Calculated properties

With scalar-relativistic r²SCAN, we obtain for a neutral Si atom interacting with a neutral Pt atom in vacuum (lowest electronic state found, spin-unrestricted) a net number of unpaired electrons at 1.2 Å of 0.00, a net number of unpaired electrons at 1.3 Å of 0.00, a net number of unpaired electrons at 1.4 Å of 0.00, a net number of unpaired electrons at 1.5 Å of 0.00, a net number of unpaired electrons at 1.6 Å of 0.00 and a net number of unpaired electrons at 1.8 Å of 0.00.
With scalar-relativistic CCSD(T), we obtain for a neutral Ne atom interacting with a neutral Cl atom in vacuum (lowest electronic state found, spin-unrestricted) (remark: unlike r2SCAN's) a net number of unpaired electrons at 0.15 Å of 1 and a net number of unpaired electrons at 0.2 Å of 1.
Calculations on a neutral Ni atom interacting with a neutral Pt atom in vacuum (lowest electronic state found, spin-unrestricted) with scalar-relativistic MP2 (remark: less sure, as one determinant describes the pair poorly; unlike r2SCAN's) yield a net number of unpaired electrons at 1.5 Å of 0.00 and a net number of unpaired electrons at 2 Å of 0.00.
Calculations on a neutral Nb atom interacting with a neutral Os atom in vacuum (lowest electronic state found, spin-unrestricted) with scalar-relativistic CCSD(T) (remark: unlike r2SCAN's) yield a net number of unpaired electrons at 0.8 Å of 1 and a net number of unpaired electrons at 2 Å of 3.
With scalar-relativistic ωB97M-V, we obtain for a neutral K atom interacting with a neutral Pb atom in vacuum (lowest electronic state found, spin-unrestricted) (remark: unlike r2SCAN's) a net number of unpaired electrons at 0.5 Å of 1, a net number of unpaired electrons at 0.6 Å of 3 and a net number of unpaired electrons at 2.2 Å of 1.
Calculations on an isolated pair of neutral Be and Sr atoms (lowest electronic state found, spin-unrestricted) with scalar-relativistic ωB97M-V (remark: unlike r2SCAN's) yield a net number of unpaired electrons at 0.25 Å of 0.00, a net number of unpaired electrons at 0.3 Å of 2 and a net number of unpaired electrons at 2.6 Å of 0.00.
With scalar-relativistic r²SCAN, we obtain for a neutral V atom interacting with a neutral Ir atom in vacuum (lowest electronic state found, spin-unrestricted) a net number of unpaired electrons at 0.3 Å of 4, a net number of unpaired electrons at 0.35 Å of 2, a net number of unpaired electrons at 0.4 Å of 0.00, a net number of unpaired electrons at 0.45 Å of 2, a net number of unpaired electrons at 0.5 Å of 4 and a net number of unpaired electrons at 0.6 Å of 4.
Calculations on a neutral Cd atom interacting with a neutral In atom in vacuum (lowest electronic state found, spin-unrestricted) with scalar-relativistic PBE0 (remark: unlike r2SCAN's) yield a net number of unpaired electrons at 0.5 Å of 3.
Calculations on a neutral Pd atom interacting with a neutral I atom in vacuum (lowest electronic state found, spin-unrestricted) with scalar-relativistic r²SCAN yield a net number of unpaired electrons at 0.8 Å of 1, a net number of unpaired electrons at 0.9 Å of 1, a net number of unpaired electrons at 1 Å of 1, a net number of unpaired electrons at 1.1 Å of 1, a net number of unpaired electrons at 1.2 Å of 1 and a net number of unpaired electrons at 1.3 Å of 1.
With scalar-relativistic r²SCAN, we obtain for a neutral Ge atom interacting with a neutral As atom in vacuum (lowest electronic state found, spin-unrestricted) a net number of unpaired electrons at 2 Å of 1.
Calculations on a neutral Li atom interacting with a neutral Hg atom in vacuum (lowest electronic state found, spin-unrestricted) with scalar-relativistic r²SCAN yield a net number of unpaired electrons at 0.9 Å of 1, a net number of unpaired electrons at 1 Å of 1, a net number of unpaired electrons at 1.1 Å of 1, a net number of unpaired electrons at 1.2 Å of 1, a net number of unpaired electrons at 1.3 Å of 1 and a net number of unpaired electrons at 1.4 Å of 1.
Calculations on an isolated pair of neutral C and Kr atoms (lowest electronic state found, spin-unrestricted) with scalar-relativistic r²SCAN yield a net number of unpaired electrons at 1.5 Å of 2, a net number of unpaired electrons at 1.6 Å of 2, a net number of unpaired electrons at 1.8 Å of 2, a net number of unpaired electrons at 2 Å of 2, a net number of unpaired electrons at 2.2 Å of 2 and a net number of unpaired electrons at 2.4 Å of 2.
With scalar-relativistic r²SCAN, we obtain for a neutral Al atom interacting with a neutral Rb atom in vacuum (lowest electronic state found, spin-unrestricted) a net number of unpaired electrons at 2.2 Å of 2, a net number of unpaired electrons at 2.4 Å of 2, a net number of unpaired electrons at 2.6 Å of 2 and a net number of unpaired electrons at 2.8 Å of 2.
With scalar-relativistic r²SCAN, we obtain for a neutral Ne atom interacting with a neutral Ni atom in vacuum (lowest electronic state found, spin-unrestricted) a net number of unpaired electrons at 1 Å of 0.00, a net number of unpaired electrons at 1.1 Å of 0.00, a net number of unpaired electrons at 1.2 Å of 0.00, a net number of unpaired electrons at 1.3 Å of 0.00, a net number of unpaired electrons at 1.4 Å of 0.00 and a net number of unpaired electrons at 1.6 Å of 2.
With scalar-relativistic r²SCAN, we obtain for a neutral H atom interacting with a neutral Cd atom in vacuum (lowest electronic state found, spin-unrestricted) a net number of unpaired electrons at 1.2 Å of 1, a net number of unpaired electrons at 1.3 Å of 1, a net number of unpaired electrons at 1.4 Å of 1 and a net number of unpaired electrons at 1.5 Å of 1.
Calculations on a neutral Be atom interacting with a neutral Ag atom in vacuum (lowest electronic state found, spin-unrestricted) with scalar-relativistic r²SCAN yield a net number of unpaired electrons at 0.125 Å of 3, a net number of unpaired electrons at 0.15 Å of 3, a net number of unpaired electrons at 0.2 Å of 3, a net number of unpaired electrons at 0.25 Å of 1, a net number of unpaired electrons at 0.3 Å of 1 and a net number of unpaired electrons at 0.35 Å of 1.